[DFT (r2SCAN)] B2 PtSc in Pm3̄m, (110)-oriented surface: work function = 3.6 eV
[DFT (r2SCAN)] PrPt₂Si in Pnma, (101)-oriented surface: work function = 2.8 eV
[DFT (r2SCAN)] MgNi₂Sb in P6₃/mmc, (0001)-oriented surface, NM calculation: work function = 3.4 eV
[DFT (r2SCAN)] Fe2Co13 in P-1, (2-10) surface: work function = 5.1 eV
[DFT (r2SCAN)] Li2AgIn2 in R-3m, (01-12) surface: work function = 3.5 eV
[DFT (r2SCAN)] GdCo3B2 in P6/mmm, (11-22) surface: work function = 3.8 eV
[DFT (r2SCAN)] Al₃FeTa₂ in P6₃/mmc, (101̄0)-oriented surface: work function = 4.2 eV
[DFT (PBEsol)] C15 Laves phase CeIr₂, (110)-oriented surface: work function = 4.3 eV
[RPBE] CsTl₄Zn in Immm, (001)-oriented surface: work function = 2.4 eV
[DFT (r2SCAN)] P₃Ti₅ in Pnma, (010)-oriented surface: work function = 4.0 eV
[r2SCAN+rVV10] Ge2Te3 in P-31m, (10-12) surface: work function = 4.8 eV
[DFT (r2SCAN)] C₂HfNb₂ in R3̄m, (011̄5)-oriented surface: work function = 4.1 eV
[DFT (r2SCAN)] Ge₄Ti₃Zr₂ in Pnma, (031)-oriented surface: work function = 4.2 eV
[DFT (r2SCAN)] CaFe₃O₅ in Cmcm, (130)-oriented surface: work function = 3.2 eV
[r2SCAN+rVV10] Ga₂Sc₅Tl in I4/mcm, (112)-oriented surface: work function = 3.1 eV
[DFT (r2SCAN)] Ho₂In in P6₃/mmc, (101̄2)-oriented surface: work function = 3.5 eV
[r2SCAN+rVV10] AsCePd in P6₃/mmc, (101̄3)-oriented surface: work function = 3.2 eV
[DFT (r2SCAN)] NiAs-type STi, (213̄0)-oriented surface: work function = 3.8 eV
[DFT (r2SCAN)] D019 Ni₃Zr in P6₃/mmc, (0001)-oriented surface, NM calculation: work function = 4.6 eV
[DFT (r2SCAN)] Sb₂Tc in Pnnm, (101)-oriented surface: work function = 4.7 eV
[DFT (r2SCAN)] HfNbGe in Pnma, (112) surface: work function = 4.0 eV
[DFT (r2SCAN)] O₂Pb in Pnma, (100)-oriented surface: work function = 7.2 eV
[DFT (r2SCAN)] AsNiRh in P4/nmm, (112)-oriented surface, NM calculation: work function = 4.7 eV
[DFT (r2SCAN)] As₄Ba₃Pt₄ in Immm, (017)-oriented surface: work function = 3.6 eV
[DFT (PBEsol)] CaLa₈O₂₄Sc₇ in P1̄, (203̄)-oriented surface: work function = 5.7 eV
[DFT (r2SCAN)] S₂Ta₃Te₄ in C2/m, (201̄)-oriented surface: work function = 5.0 eV
[DFT (r2SCAN)] CCrGeV in P3̄m1, (101̄0)-oriented surface, NM calculation: work function = 4.2 eV
[DFT (r2SCAN)] PdAu6 in R-3m, (11-20) surface: work function = 5.2 eV
[DFT (r2SCAN)] Al₃Zr₅ in I4/mcm, (001)-oriented surface: work function = 3.7 eV [lab value: Al3Zr5 (phase not stated): work function 3 eV (1550 K, approximate)]
[DFT (r2SCAN)] Cr3Si-type Nb₃Sb, (211)-oriented surface: work function = 3.8 eV
[DFT (r2SCAN)] Ge₄NdNi₂Sr in Amm2, (010)-oriented surface, NM calculation: work function = 3.8 eV
[DFT (r2SCAN)] RhSi₂Sr in Cmcm, (131)-oriented surface: work function = 3.5 eV